Calculated properties

Tb2SiO5 [P21/c], (100) surface by r²SCAN → surface energy 0.9 J/m2
SrRhPtSi [Cmcm] by r²SCAN → density 8.88 g/cm³, cohesive energy 5.46 eV/atom, states at Fermi level 0.297 per eV per atom
Bi₄Sb₃Te [Pm] by r²SCAN+rVV10 → net moment 0.0 μB/atom
AcPd₂As₂ [I4/mmm] by r²SCAN → energy of formation -1.0 eV/atom